First-principles data

| formula | symmetry | system | functional | ΔH_f [eV atom⁻¹] |
|---|---|---|---|---|
| monoclinic TaNbNi3 | No. 11 | (2,2) superlattice | PBEsol | -0.26 |